Simulation summary

TiC (space group P-6m2)
functional: DFT (LDA)
formation energy: -0.21 eV per atom
experimental value: TiC (Fm-3m): formation enthalpy -184.1 kJ/mol (298.15 K, oxygen bomb calorimetry)

ZrTaCN (space group R3m, no. 160)
functional: DFT (LDA)
formation energy: -1.49 eV per atom

Ba<sub>2</sub>NbZrO<sub>6</sub> (space group P4/mmm, no. 123)
functional: DFT (r2SCAN)
remark: doubtful: it includes the strain energy of another functional's geometry
formation energy: -3.31 eV per atom

Cd<sub>3</sub>ZnS<sub>2</sub>Se<sub>2</sub> (space group Cmm2, no. 35)
functional: DFT (r2SCAN)
formation energy: -0.81 eV per atom